[r2SCAN+rVV10] Au (001)/ZrO2 (111) (baddeleyite structure): equilibrium interfacial distance d_0 = 2.02 Å
[r2SCAN+rVV10] Pd (001)/In2O3 (110) (bixbyite structure): equilibrium interfacial distance d_0 = 2.03 Å
[r2SCAN+rVV10] Rh(111) on CdF2(111) (fluorite structure): equilibrium interfacial distance d_0 = 2.14 Å
[r2SCAN+rVV10] Ir (111)/Sc2Si2O7 (110) (thortveitite type): equilibrium interfacial distance d_0 = 2.13 Å